Calculated properties

r2SCAN run on Ho₂WO₆ (P2/c, monoclinic), (013) facet finished: surface energy γ = 1.00 J m-2
r2SCAN run on BaLaGa₃O₇ (Cmm2, orthorhombic), (021) facet (remark: may be polar) finished: surface energy γ = 1.15 J m-2